MACE-MPA-0 (machine-learned potential) run on aluminate sodalite Cd4Al6O12Te, neutral antisite Al on the Cd sublattice, 46-atom cell, from the pure elements finished: formation energy E_f = -1.49 eV
DFT (r2SCAN) run on NiPdTi2 (No. 6) finished: electronic density of states near the Fermi level (within about 0.4 eV) = 0.995 states/eV per atom
DFT (PBEsol) run on (11-20)-oriented Pt2CuZn surface (No. 166), 5.5 Å film finished: surface energy = 1.95 J m-2
DFT (r2SCAN) run on SrIrZn2 (R-3m), (11-20) surface, 10.7 Å film finished: electronic density of states near the Fermi level (within about 0.2 eV) = 0.526 states/eV per atom
hybrid DFT (HSE06) run on CuSO4, neutral O monovacancy (2-fold site) in a sheet, 24-atom cell (remark: doubtful) finished: electron affinity χ = 5.96 eV
hybrid DFT (HSE06) run on Y3Ag2Al (No. 12) finished: V/N = 24.1 Å3/atom
rVV10 run on ordered PtS0.2Se0.8Te (No. 156), neutral Se monovacancy (site 2 of 4), 45-atom cell finished: electronic density of states near the Fermi level (within about 0.4 eV) = 0.402 states/eV per atom
HSE03+SOC run on (010)-oriented ordered Cs0.4Li0.6I surface (No. 12), 4.7 Å film finished: electron affinity χ = 1.83 eV
hybrid DFT (HSE06) run on ordered Ga0.5Al0.5Sb (No. 21), neutral Sb monovacancy (site 1 of 2), 24-atom cell finished: calculated maximum gap around the Fermi energy = 0.331 eV, calculated E_gap (HOMO-LUMO) = 0.000 eV, net spin magnetization integrated over the cell = 1 μ_B, largest atomic spin magnetic moment = 0.115 μ_B
DFT (r2SCAN) run on (11-20)-oriented Na4AgCl5 surface (No. 166), 5.9 Å film finished: ionization energy = 5.20 eV
r²SCAN+rVV10 run on Sc2Zn3O6 (R3m), neutral Zn vacancy (site 3 of 3), 44-atom cell finished: net spin magnetization integrated over the cell = 2 μ_B, largest atomic spin magnetic moment = 0.410 μ_B
hybrid DFT (HSE06) run on Fe3B2 (No. 127) finished: magnetization M = 1.53 Bohr magnetons per atom
HISS+SOC run on ordered InP0.5Sb0.5 (No. 8) finished: calculated energy band gap = 0.66 eV
DFT (LDA) run on Cs2GeCl4Br2 (No. 139) (remark: doubtful: it includes the strain energy of another functional's geometry) finished: ΔEf = -1.55 eV atom⁻¹
DFT (r2SCAN) run on layered LiNbO2, Ca substituting for Nb, 1 in 8 finished: energy of substitution = 2.02 eV
PBE0-1/3 run on Pb5S2Te3 (C2/m), Se substituting for Te (site 1 of 2), 1 in 9 finished: calculated maximum gap around the Fermi energy = 1.909 eV, calculated E_gap (HOMO-LUMO) = 1.909 eV